Calculated properties

r2SCAN meta-GGA run on Mg₃Pd₂RuSn₃ in No. 189 finished: C11 = 169 GPa, C12 = 95.9 GPa, C13 = 73.6 GPa, C33 = 106 GPa, C44 = 39.3 GPa
r2SCAN meta-GGA run on AuBiC₂Y₄ in No. 187 finished: C11 = 152 GPa, C12 = 56.9 GPa, C13 = 54.6 GPa, C33 = 143 GPa, C44 = 42.1 GPa
r2SCAN+U run on CaNi₃O₁₄P₄ in No. 14 finished: C46 = -7.6 GPa
r2SCAN meta-GGA run on Ga₂Ti₉Zn in No. 123 finished: C11 = 165 GPa, C12 = 79.4 GPa, C13 = 87.2 GPa, C33 = 171 GPa, C44 = 85.5 GPa, C66 = 85.1 GPa
r2SCAN+rVV10 run on Ba5AuP2O in Cmc21 finished: C11 = 70.3 GPa, C12 = 32.3 GPa, C13 = 30.4 GPa, C22 = 53.4 GPa, C23 = 19.0 GPa, C33 = 40.6 GPa
r2SCAN+U run on Co₂B₂O₅ (cobalt pyroborate) in No. 2 finished: C11 = 170 GPa, C12 = 97.9 GPa, C13 = 107 GPa, C22 = 268 GPa, C23 = 121 GPa, C33 = 260 GPa
r2SCAN meta-GGA run on GeRuSc₂Si in No. 12 finished: C46 = -2.3 GPa
r2SCAN meta-GGA run on α-manganese sulfide in No. 225 finished: C11 = 150 GPa, C12 = 50.8 GPa, C44 = 46.4 GPa [measured: C11 143 GPa (NaCl structure), C12 74 GPa (NaCl structure), C44 52 GPa (NaCl structure)]
r2SCAN meta-GGA run on PS₃Sc₆Se₂ in No. 12 finished: C46 = 21.5 GPa
r2SCAN meta-GGA run on Ag₆F₁₄Zn₃ in No. 143 finished: C15 = 2.4 GPa
r2SCAN meta-GGA run on Co₂P₂Y in No. 139 finished: C11 = 317 GPa, C12 = 69.4 GPa, C13 = 96.1 GPa, C33 = 245 GPa, C44 = 123 GPa, C66 = 106 GPa
r2SCAN+rVV10 run on ordered Sb₂Se₂.₆₂₅S₀.₃₇₅ in No. 2 finished: C45 = -4.1 GPa, C46 = 0.0 GPa, C56 = -0.1 GPa
r2SCAN meta-GGA run on Ca₄GeN₄ in No. 2 finished: C45 = -16.8 GPa, C46 = 4.2 GPa, C56 = 3.8 GPa
r2SCAN meta-GGA run on Na₂O₈PdSe₂ in No. 2 finished: C45 = 0.6 GPa, C46 = 0.7 GPa, C56 = -5.2 GPa
r2SCAN meta-GGA run on Zr2NbC2 in C2/m finished: C11 = 335 GPa, C12 = 89.5 GPa, C13 = 118 GPa, C22 = 332 GPa, C23 = 130 GPa, C33 = 316 GPa
r2SCAN meta-GGA run on V2O3(SO4)2 in P21/c finished: C46 = 14.4 GPa